| crystal | functional | remark | log₁₀ of the desorption rate coefficient in s⁻¹ at 200 °C | log₁₀ of the desorption rate coefficient in s⁻¹ at 300 °C | log₁₀ of the desorption rate coefficient in s⁻¹ at 400 °C |
|---|---|---|---|---|---|
| SiHBr3/Mo(110) | detailed balance with unit sticking on rev-vdW-DF2 | this method missed its lab check on binding energies; some starts fell apart, so it may be short-lived | 6.1 | 7.8 | 9.0 |